First-principles data

Si (Pm-3m) by DFT-PBE -> density 2.861 g/cm³, mean distance to the nearest neighbour 2.536 Å, lattice constant a 2.536 Å, mean distance from the Si site to its 3 nearest neighbours 2.536 Å [measured: Si (Fd-3m): density 2.3283 g/cm³ (293 K)]